## trigonal yttrium beryllium aluminum silicide (YBeAlSi2) in #156
r2SCAN results
net spin moment: 0.00 μB per atom

## rhombohedral NaLiTeO3 in #146
r2SCAN+rVV10 results
net spin moment: 0.00 μB per atom

## tetragonal lithium cadmium indium telluride (LiCd2InTe4) in #121
r2SCAN+rVV10 results
net spin moment: 0.00 μB per atom

## Sr2PmAlO5 in P4mm
r2SCAN results
remark: 4f moments left out
net spin moment: 0.00 μB per atom

## tetragonal intermetallic CsPtAg in #123
r2SCAN results
remark: the magnetic order is undecided
net spin moment: 0.10 μB per atom

## K2Cd2O3 in P21/c
HSE06 results
net spin moment: 0.00 μB per atom

## ThSbAs in P4/nmm
r2SCAN results
net spin moment: 0.00 μB per atom

## BaPd8P in Fm-3m
r2SCAN results
remark: the magnetic order is undecided
net spin moment: 0.05 μB per atom

## cubic Laves phase LaNi2
r2SCAN+rVV10 results
net spin moment: 0.00 μB per atom

## rhombohedral Rb2Ge2O5 in #155
r2SCAN+rVV10 results
net spin moment: 0.00 μB per atom

## BaSbO3 in Fm-3m
r2SCAN+rVV10 results
net spin moment: 0.00 μB per atom

## cubic BiTeI in #216
r2SCAN+rVV10 results
net spin moment: 0.00 μB per atom